Formula & Symmetry & Case & Functional & Remark & Result \\
\hline
Pd$_5$Ag & C2/m & biaxially strained by +1% in the (001) plane & HSE06 & - & calculated band-gap energy 0.00 eV \\
Zr4Ti4CuAg3 & I4mm & - & HSE06 & - & V/N 18.8 Å^3/atom \\
Ba$_2$AgSbO$_6$ & I4/m & - & PBEsol & - & elastic stiffness c33 120.8 GPa; elastic stiffness c44 21.52 GPa; ν (Hill average) 0.344; longitudinal sound speed in the polycrystalline material 4.842 km s⁻¹; aggregate shear-wave velocity V$_S$ 2.360 km s⁻¹; Θ$_D$ (elastic) 324.5 K \\
HgMg$_5$Se$_4$Te$_2$ & P3m1 & - & PET-OMat-S (machine-learned potential) & - & V/N 29.9 Å^3/atom \\
Sr$_3$Ta$_2$O$_8$ & R$\bar{3}$m & +2% uniaxial strain parallel to [1$\bar{1}$00] & PBEsol & - & V/N 15.8 Å^3/atom \\
Y$_4$AlP$_5$ & I4/m & - & r2SCAN & - & crystallographic density D$_x$ 4.101 g cm⁻³; average nearest-neighbor distance ⟨d$_{NN}$⟩ 2.693 angstrom; lattice constant a 8.788 angstrom; c-axis length 5.636 angstrom; average distance from the P site to its 6 nearest neighbors 2.795 angstrom \\
SrFe$_2$O$_6$ & P6$_3$/mcm & - & PBEsol & not the ground state & elastic stiffness c44 38.57 GPa; largest atomic spin magnetic moment 2.233 μB; ν (Hill average) 0.324; longitudinal sound speed in the polycrystalline material 6.243 km s⁻¹; aggregate shear-wave velocity V$_S$ 3.183 km s⁻¹; Θ$_D$ (elastic) 460.4 K \\
Mn$_3$Si$_4$ & I4/mmm & ferromagnetically ordered & PBEsol & - & magnetization M 0.05 Bohr magnetons per atom \\